## low-cristobalite SiO₂(101) (single-silanol coverage: 4.9 nm⁻²), band of the O-H stretch of OH bonded to Ru (one mode per cell) at the reacting site after the step O-Ru(C5H5)(CO)2* + H2O → O-Ru(OH)(CO)2* + CpH (earlier: RuCpEt(CO)2 binds at O-H and loses Et as C2H6), in-plane cell area of 1.6 nm²
DFT (PBEsol) results
remark: such values missed their lab check in r2SCAN+rVV10; the product may have lower forms
harmonic wavenumber: 3716 cm-1

## β-Si₃N₄(0001) with surface densities of 6.0 nm⁻² for NH₂ and 6.0 nm⁻² for NH, loss peak (mostly the N-H stretch of weakly hydrogen-bonded NH bonded to two Si) in the infrared difference spectrum (after less before, reacting groups only, field normal to the surface, 20 cm-1 line width) of the step N-H* + N-HfCl3* → (N)2HfCl2* + HCl (earlier: HfCl4 binds at N-H and loses Cl as HCl), in-plane cell area of 1.5 nm²
r2SCAN+rVV10 results
remark: such values missed their lab check in r2SCAN+rVV10; the product may have lower forms
harmonic wavenumber: 3493 cm-1

## Ru(0001) with no preadsorbed species, band of the antisymmetric C-H stretch of CH3 bonded to Ga (4 modes per cell) at the reacting site after the step GaMe3 → GaMe2* + Me*, in-plane cell area of 1.0 nm²
rev-vdW-DF2 results
remark: such values missed their lab check in r2SCAN+rVV10; the product may have lower forms
harmonic wavenumber (intensity-weighted mean): 3035 cm-1

## Si(100)-(2×1), with one H on each dimer atom, gain peak (mostly the scissor of BH2 bonded to B) in the infrared difference spectrum (after less before, reacting groups only, field normal to the surface, 20 cm-1 line width) of the step Si-H* + B2H6 → Si-B2H5* + H2, 1.2 nm² cell
r2SCAN+rVV10 results
remark: the product may have lower forms
harmonic wavenumber: 1168 cm-1